First-principles data

triclinic FeTeBr7 (space group P1, no. 1) was studied in r2SCAN+U+rVV10, where its mean Bader basin volume V_Bader of Fe equals 12.6 Å^3, its mean Bader basin volume V_Bader of Te equals 21.2 Å^3 and its mean Bader basin volume V_Bader of Br equals 37.5 Å^3. Within DFT (r2SCAN), monoclinic Cu3AgAl2 (space group C2/c, no. 15) is found to have a mean Bader basin volume V_Bader of Cu of 14.2 Å^3, a mean Bader basin volume V_Bader of Ag of 19.6 Å^3 and a mean Bader basin volume V_Bader of Al of 9.0 Å^3.